{"compound": "CaFe5P3", "space_group": "#63", "method": "r2SCAN", "magnetization M [Bohr magnetons per atom]": 0.0}
{"compound": "Na4Sc3CrTe8", "space_group": "#166", "method": "r2SCAN+rVV10", "magnetization M [Bohr magnetons per atom]": 0.0}
{"compound": "GaCrSe3", "space_group": "#36", "method": "r2SCAN+rVV10", "magnetization M [Bohr magnetons per atom]": 0.0}
{"compound": "Co2Nb2O7", "space_group": "#12", "method": "r2SCAN+U", "magnetization M [Bohr magnetons per atom]": 0.0}
{"compound": "CeAg2UO2Te2", "space_group": "#99", "method": "r2SCAN", "magnetization M [Bohr magnetons per atom]": 0.5}
{"compound": "ZrNi4Ru", "space_group": "#216", "method": "r2SCAN", "magnetization M [Bohr magnetons per atom]": 0.4}
{"compound": "PdBr4Cl", "space_group": "#2", "method": "r2SCAN+rVV10", "magnetization M [Bohr magnetons per atom]": 0.0}
{"compound": "Ra2SrRuO6", "space_group": "#225", "method": "r2SCAN", "magnetization M [Bohr magnetons per atom]": 0.0}
{"compound": "TlMnZrTe3", "space_group": "#63", "method": "r2SCAN+rVV10", "magnetization M [Bohr magnetons per atom]": 0.7}
{"compound": "PuZrF6", "space_group": "#166", "method": "r2SCAN+U", "magnetization M [Bohr magnetons per atom]": 0.8}
{"compound": "Cs3Pu4Br12", "space_group": "#71", "method": "r2SCAN+rVV10", "magnetization M [Bohr magnetons per atom]": 1.2}
{"compound": "Ra4Mo3O10", "space_group": "#71", "method": "r2SCAN+U", "magnetization M [Bohr magnetons per atom]": 0.0}
{"compound": "SrLaCoMnO6", "space_group": "#8", "method": "r2SCAN+U", "magnetization M [Bohr magnetons per atom]": 0.0}
{"compound": "NaNiCo2F8", "space_group": "#65", "method": "r2SCAN+U", "magnetization M [Bohr magnetons per atom]": 0.4}
{"compound": "RbCaFe2I8", "space_group": "#1", "method": "r2SCAN+U+rVV10", "magnetization M [Bohr magnetons per atom]": 0.0}
{"compound": "Cs4Bi2CuCl12", "space_group": "#12", "method": "r2SCAN+U+rVV10", "magnetization M [Bohr magnetons per atom]": 0.0}